First-principles data

r²SCAN predicts that BiVO<sub>4</sub> (bismuth orthovanadate) (Pbcn) has a single-axis rms displacement u<sub>rms</sub> (Bi, 0 K) of 0.035 Å, a single-axis rms displacement u<sub>rms</sub> (V, 0 K) of 0.039 Å and a single-axis rms displacement u<sub>rms</sub> (O, 0 K) of 0.062 Å.
r²SCAN predicts that BiGa<sub>2</sub>S<sub>4</sub> (P4/nnc) (remark: without LO-TO splitting) has an ω<sub>max</sub>(Γ) of 400 1/cm.
r²SCAN+U and HSE06 gives BaLaBiNiO<sub>6</sub> (P1) (remark: signs depend on the cell's orientation) a piezoelectric tensor component e<sub>11</sub> of -0.66 C/m², a piezoelectric tensor component e<sub>12</sub> of -0.06 C/m², a piezoelectric tensor component e<sub>13</sub> of -0.33 C/m², a piezoelectric tensor component e<sub>14</sub> of 0.01 C/m², a piezoelectric tensor component e<sub>15</sub> of -0.06 C/m² and a piezoelectric tensor component e<sub>16</sub> of 0.18 C/m².
r²SCAN+U predicts that TmFeO3 (Pnma) has a single-axis rms displacement u<sub>rms</sub> (Tm, 298 K) of 0.068 Å, a single-axis rms displacement u<sub>rms</sub> (Fe, 298 K) of 0.062 Å and a single-axis rms displacement u<sub>rms</sub> (O, 298 K) of 0.075 Å.
HSE06 + SOC predicts that electrons in the conduction band of AgBiSCl<sub>2</sub> (Cmcm) has a Seebeck coefficient (1e+18 cm⁻³ doping, 300 K) of -494 μV/K, a Seebeck coefficient (1e+19 cm⁻³ doping, 300 K) of -298 μV/K, a Seebeck coefficient (1e+20 cm⁻³ doping, 300 K) of -123 μV/K and a Seebeck coefficient (1e+21 cm⁻³ doping, 300 K) of -25 μV/K.
r²SCAN predicts that Ho<sub>6</sub>WO<sub>12</sub> (R-3) (remark: without LO-TO splitting) has an ω<sub>max</sub>(Γ) of 801 1/cm.
r²SCAN+rVV10 predicts that MgHg3Se4 (P-43m) has a mean vibrational wavenumber of the Mg sublattice of 243 1/cm, a mean vibrational wavenumber of the Hg sublattice of 57 1/cm and a mean vibrational wavenumber of the Se sublattice of 143 1/cm.
r²SCAN predicts that MgCuO2 (I41/amd) (at 600 kelvin) has a phonon frequency below which 50% of the heat is carried for a grain size of 100 nm of 139 1/cm and a phonon frequency below which 90% of the heat is carried for a grain size of 100 nm of 403 1/cm.
r²SCAN gives Zn2Ti3O8 (P4332) a directionally averaged linear thermal expansion coefficient α<sub>L</sub> at 200 K of 4.2 ppm/°C, a directionally averaged linear thermal expansion coefficient α<sub>L</sub> at room temperature of 5.7 ppm/°C, a directionally averaged linear thermal expansion coefficient α<sub>L</sub> at 400 K of 6.6 ppm/°C, a directionally averaged linear thermal expansion coefficient α<sub>L</sub> at 500 K of 7.0 ppm/°C, a directionally averaged linear thermal expansion coefficient α<sub>L</sub> at 700 K of 7.5 ppm/°C and a directionally averaged linear thermal expansion coefficient α<sub>L</sub> at 1000 K of 7.8 ppm/°C.
r²SCAN+U predicts that LiInMo<sub>3</sub>O<sub>8</sub> (P3m1) has a single-axis rms displacement u<sub>rms</sub> (Li, 0 K) of 0.077 Å, a single-axis rms displacement u<sub>rms</sub> (In, 0 K) of 0.031 Å, a single-axis rms displacement u<sub>rms</sub> (Mo, 0 K) of 0.029 Å and a single-axis rms displacement u<sub>rms</sub> (O, 0 K) of 0.051 Å.
r²SCAN gives Pr<sub>2</sub>Cu<sub>2</sub>O<sub>5</sub> (Pbam) a single-axis rms displacement u<sub>rms</sub> (Pr, 0 K) of 0.034 Å, a single-axis rms displacement u<sub>rms</sub> (Cu, 0 K) of 0.038 Å and a single-axis rms displacement u<sub>rms</sub> (O, 0 K) of 0.059 Å.
HSE predicts that AgInTe2 (P-4m2) has an ε<sub>inf</sub> of 8.80, a refraction index of 2.97, an optical anisotropy Δn of 0.028, a R (below E<sub>g</sub>) of 0.246 and an electronic part of the polarisability (α<sub>el</sub>) of 23.0 Å³ per formula unit. As measured, AgInTe2 (I-42d) has an electronic permittivity of 6.48 (300 K, E perpendicular to [111]). As measured, AgInTe2 (chalcopyrite, I-42d) has a refractive index of 3.4.